First-principles data

Task: estimate the PBEsol result for the (010) HfTaNbC3 surface (Imm2) (t_film = 6.7 Å).
Answer: N(E) within ~0.2 eV of EF 0.223 states/eV per atom

Q: What does r²SCAN give for the (11-20) Y2Sc2Si3 surface (P-6m2) (t_film = 7.1 Å)?
A: The N(E) within ~0.2 eV of EF is 0.724 states/eV per atom.

Q: What does PBE give for the (11-20) VTaC2 surface (R-3m) (t_film = 9.2 Å)?
A: The N(E) within ~0.2 eV of EF is 0.482 states/eV per atom.

Q: What does PBEsol give for the (11-20) TiTaCN surface (R3m) (t_film = 6.1 Å)?
A: The N(E) within ~0.2 eV of EF is 0.424 states/eV per atom.